Calculations on an O atom (bonded to 3 Hf at 2.06 to 2.14 Å; 1.9 Å from the defect's centre; 6.9 Å into the amorphous HfO2 from the interface) at an O vacancy (charge +2; 6.6 Å into the amorphous HfO2 from the interface) in a stack of HfO2-covered Si(001) with HSE06 ΔSCF (remark: atoms' shifts narrowly missed their lab check; one small model of the interface; not converged with the cell's size) yield an O 1s BE shift (reference: mean peak position inside the amorphous HfO2, defect absent) of 0.56 eV.